First-principles data

| compound | symmetry | case | expt. | method | remark | result |
|---|---|---|---|---|---|---|
| PbZn4Se5 | I4/mmm | at 4 GPa | - | vdW-DF | - | density of states within about 0.2 eV of the Fermi level 0.146 states/eV per atom |
| ordered Cd0.5Hg0.5S | P-4m2 | -2% uniaxial strain along [110] | - | Stillinger-Weber (force field) | - | lowest optical phonon at the zone centre (negative if imaginary) 102.4 cm⁻¹ |
| Sc3InN4 | R-3m | - | - | SevenNet-l3i5 (machine-learned potential) | - | energy of formation -1.39 eV/atom |
| Sr2InMnO5 | Ima2 | - | - | PBE+U | - | largest spin moment on one atom 3.740 μB |
| LaLuAl2O6 | R32 | +3% biaxial strain in the (0001) plane, other dimensions held | - | PBE+D3(BJ) | - | hole mass (harmonic mean over directions) 0.923 m_e |
| antimonselite (diantimony triselenide) | - | +1% biaxial strain in the (100) plane | unstrained Sb2Se3 (Pnma): band gap 1.2 eV (300 K) | r²SCAN | - | calculated band gap 1.10 eV |
| PbReS2Se2 | P3m1 | - | - | rev-vdW-DF2 | - | lattice constant a 3.671 Å; lattice constant c 11.65 Å; density 7.518 g/cm³; mean distance to the nearest neighbour 2.588 Å; shortest distance from S to its first shell of neighbours 2.382 Å; longest distance from S to its first shell of neighbours 2.674 Å |
| ordered AlSb0.25P0.75 | P-43m | +2% uniaxial strain along [001] | - | GGA-PBE | without LO-TO splitting | top optical phonon 399 cm-1 |